Computed values

- Sr4Fe3O10 (I4/mmm): r²SCAN+U shear modulus 85.2 GPa, Young's modulus E 214 GPa, Poisson's ratio ν 0.25, mass density 5.45 g cm⁻³, K 145 GPa, elastic anisotropy (universal index) 0.03
- WY₃B₇ (Cmcm): DFT-r2SCAN shear modulus 157 GPa, Young's modulus E 364 GPa, Poisson's ratio ν 0.16, mass density 6.64 g cm⁻³, K 177 GPa, elastic anisotropy (universal index) 0.12
- Ga₂Ba₂Ge (C2/m): DFT-r2SCAN shear modulus 21.3 GPa, Young's modulus E 52.9 GPa, Poisson's ratio ν 0.24, mass density 5.22 g cm⁻³, K 33.2 GPa, elastic anisotropy (universal index) 1.6
- RhCo₂S₄ (Imma): DFT-r2SCAN shear modulus 57.4 GPa, Young's modulus E 146 GPa, Poisson's ratio ν 0.27, mass density 5.16 g cm⁻³, K 106 GPa, elastic anisotropy (universal index) 0.02